First-principles data

compound & space group & case & method & computed band gap [eV] \\
\hline
Sn2ZnO3 & Cmm2 & external pressure of 3 GPa & PBE0@PBE & 1.18 \\